1. aqueous cleavage of the Si-Si bond of SiH(OSiH3)2-SiH3 (a cluster model of silicon's native oxide) by HF, 3 additional explicit H₂O, etchant at 1 mol L⁻¹, associative reaction path: ωB97M-V/SMD//B3LYP-D4 (remark: this method missed its lab check; in ωB97M-V/SMD it lies below a neighboring minimum, so is no barrier from that side) Gibbs free energy of TS3 (2 H transfers) relative to the separated reactants at 25 °C 61.1 kJ/mol
2. Si-O bond breaking in silicon oxynitride (modeled by the cluster Si(NH$_2$)$_3$-OSiH$_3$) by H2O with assistance from H$_3$PO$_4$ in aqueous solution, 3 additional explicit H₂O, etchant at 1 mol L⁻¹, associative reaction path: PBE0-D3(BJ)/SMD//B3LYP-D4 (remark: this method missed its lab check; in ωB97M-V/SMD it lies below a neighboring minimum, so is no barrier from that side) Gibbs free energy of TS3 (2 H transfers) relative to the separated reactants at 25 °C -11.4 kJ/mol, free energy of the H-transfer transition state TS4 relative to the isolated reactants at 25 °C -56.9 kJ/mol
3. aqueous scission of the silicon–oxygen bond in Si(OSiH$_3$)$_2$(OH)-OSiH$_3$ (a molecular model for SiO$_2$) by H$_3$PO$_4$ in the presence of H$_3$O⁺, 1 M pre-complexed etchant, +3 explicit H2O, associative route: ωB97M-V/C-PCM//B3LYP-D4 (remark: this method missed its lab check; in ωB97M-V/SMD it lies below a neighboring minimum, so is no barrier from that side) Gibbs free energy change from the isolated reactants to transition state 3 (silicon–oxygen bond scission) at 25 °C 58.2 kJ/mol
4. Si–Si bond scission in Si(SiH$_3$)F$_2$-SiH$_3$ (Si cluster model) by aqueous F⁻ in the presence of NH$_4$⁺, 1 M pre-complexed etchant, +3 explicit H2O, associative route: ωB97M-V/C-PCM//B3LYP-D4 (remark: this method missed its lab check; in ωB97M-V/SMD it lies below a neighboring minimum, so is no barrier from that side) Gibbs free energy of TS3 (2 H transfers) relative to the separated reactants at 25 °C 40.0 kJ/mol
5. OH⁻-induced Si–N scission of Si(OSiH$_3$)(NH$_2$)$_2$-NHSiH$_3$ (SiON cluster model) in water, 3 additional explicit H₂O, etchant at 1 mol L⁻¹, associative reaction path: LC-ωPBE-D3(BJ)/SMD//B3LYP-D4 (remark: this method missed its lab check; in ωB97M-V/SMD it lies below a neighboring minimum, so is no barrier from that side) Gibbs free energy change from the isolated reactants to transition state 3 (silicon–nitrogen bond scission) at 25 °C 53.0 kJ/mol
6. water attack on the SiN_x model cluster Si(NHSiH$_3$)(NH$_2$)$_2$-NH$_2$ in the aqueous phase with rupture of the Si–N bond, neat H₂O, associative path, 3 added explicit H₂O: r2SCAN-D4/SMD//B3LYP-D4 (remark: this method missed its lab check; in ωB97M-V/SMD it lies below a neighboring minimum, so is no barrier from that side) ΔG‡ for H transfer via TS3 measured from the separated reactants at 25 °C -14.5 kJ/mol
7. Si-O bond breaking by HF$_2$⁻(aq) in SiO$_2$ modeled as a Si(OH)F$_2$-OSiH$_3$ cluster, 4 additional explicit H₂O, etchant at 1 mol L⁻¹, associative reaction path: ωB97M-V/C-PCM//B3LYP-D4 (remark: this method missed its lab check; in ωB97M-V/SMD it lies below a neighboring minimum, so is no barrier from that side) ΔG‡ for H transfer via TS3 measured from the separated reactants at 25 °C -4.5 kJ/mol
8. the aqueous cleavage of the Si-O bond of SiF3-OSi(OH)3 (a cluster model of SiO2) by water (helped by H3PO4), 3 further explicit waters, etchant at 1 mol/L, associative path: LC-ωPBE-D3(BJ)/SMD//B3LYP-D4 (remark: this method missed its lab check; in ωB97M-V/SMD it lies below a neighboring minimum, so is no barrier from that side) Gibbs free energy of TS3 (2 H transfers) relative to the separated reactants at 25 °C 14.7 kJ/mol
9. aqueous cleavage of the Al-O bond of [Al(OH)3-OSi(OH)3]⁻ (a cluster model of a silicate of Al) by H2O2 (keeping its O-O bond), 3 extra explicit H2O, [etchant] = 1 M, incoming ligand coordinates to the metal first: ωB97M-V/SMD//B3LYP-D4 (remark: this method missed its lab check; in ωB97M-V/SMD it lies below a neighboring minimum, so is no barrier from that side; includes the metal's uptake of water; the metal may hold too few waters; forms with a further bridge, which can be much lower, were left out) Gibbs free energy change from the isolated reactants to transition state 3 (aluminum–oxygen bond scission) at 25 °C 52.1 kJ/mol
10. H$_2$O$_2$-mediated cleavage of the Ti–N bond in aqueous solution (O–O bond preserved, oxidised titanium nitride surface modelled as a Ti(OH)$_3$-NHTi(OH)$_3$ cluster), 3 extra explicit H2O, [etchant] = 1 M, incoming ligand coordinates to the metal first: PBE0-D3(BJ)/SMD//B3LYP-D4 (remark: this method missed its lab check; in ωB97M-V/SMD it lies below a neighboring minimum, so is no barrier from that side; includes the metal's uptake of water; the metal may hold too few waters; forms with a further bridge, which can be much lower, were left out) ΔG(25 °C) for separated reactants → TS3 (H transfer accompanying Ti–O formation) -30.7 kJ/mol
11. the aqueous cleavage of the Zn-O bond of Zn(OH)(H2O)2-OGa(OH)2(H2O) (a cluster model of an oxide of In, Ga, Zn or Sn, such as IGZO or ITO) by oxalic acid, 3 further explicit waters, etchant at 1 mol/L, a path on which the metal first binds the new group: ωB97M-V/SMD//B3LYP-D4 (remark: this method missed its lab check; in ωB97M-V/SMD it lies below a neighboring minimum, so is no barrier from that side; a structure keeps a stray imaginary mode; includes the metal's uptake of water; the metal may hold too few waters; forms with a further bridge, which can be much lower, were left out) ΔG‡ for H transfer via TS3 measured from the separated reactants at 25 °C -66.1 kJ/mol
12. aqueous cleavage of the Si-Si bond of SiH2-SiH2 in the ring SiH2(SiH2)3 (a cluster model of amorphous silicon) by F⁻, 3 additional explicit H₂O, etchant at 1 mol L⁻¹, associative reaction path: ωB97M-V/SMD//B3LYP-D4 (remark: this method missed its lab check; no saddle was found, so a constrained structure stands in for it) Gibbs free energy of TS3 (Si-O bond formation) relative to the separated reactants at 25 °C 34.6 kJ/mol
13. HF attack on a SiF$_3$-OSi(OH)$_2$F cluster representing SiO$_2$ with Si–O bond rupture in aqueous medium, 3 additional explicit H₂O, etchant at 1 mol L⁻¹, associative reaction path: LC-ωPBE-D3(BJ)/SMD//B3LYP-D4 (remark: this method missed its lab check; in ωB97M-V/SMD it lies below a neighboring minimum, so is no barrier from that side) ΔG‡ for H transfer via TS3 measured from the separated reactants at 25 °C 2.3 kJ/mol
14. aqueous cleavage of the Si-O bond of Si(OH)3-OAs(OH)2 (a cluster model of arsenic-doped oxide) by HF with H3O⁺, 1 M pre-complexed etchant, +3 explicit H2O, associative route: LC-ωPBE-D3(BJ)/SMD//B3LYP-D4 (remark: this method missed its lab check; in ωB97M-V/SMD it lies below a neighboring minimum, so is no barrier from that side) ΔG‡ for H transfer via TS3 measured from the separated reactants at 25 °C 32.9 kJ/mol
15. aqueous cleavage of the Si-O bond of Si(OH)2-O in the ring Si(OH)2O(Si(OH)2O)3 (a cluster model of SiO2) by HF2⁻, 3 additional explicit H₂O, etchant at 1 mol L⁻¹, associative reaction path: PBE0-D3(BJ)/SMD//B3LYP-D4 (remark: this method missed its lab check; in ωB97M-V/SMD it lies below a neighboring minimum, so is no barrier from that side) ΔG‡ for H transfer via TS3 measured from the separated reactants at 25 °C 12.4 kJ/mol, ΔG(isolated reactants → Si–O cleavage TS4) at 25 °C 14.2 kJ/mol
16. the aqueous cleavage of the Si-N bond of Si(NH2)2F-NHSiH3 (a cluster model of silicon nitride) by HF, 6 further explicit waters, etchant at 1 mol/L, associative path: ωB97M-V/SMD//B3LYP-D4 (remark: this method missed its lab check; in ωB97M-V/SMD it lies below a neighboring minimum, so is no barrier from that side) ΔG‡ for H transfer via TS3 measured from the separated reactants at 25 °C -5.7 kJ/mol, relative Gibbs energy of TS4 (2 H transfers, 25 °C, separated reactants taken as zero) -25.2 kJ/mol